Task: estimate the r2SCAN result for silver incorporated on the aluminum sublattice in AlN (aluminum nitride) (q = +1, 3 unpaired spins).
Answer: on-site force constant of Ag (softest direction) 10.3 eV/Å², on-site force constant of Ag (intermediate direction) 10.5 eV/Å² and on-site force constant of Ag (stiffest direction) 10.5 eV/Å²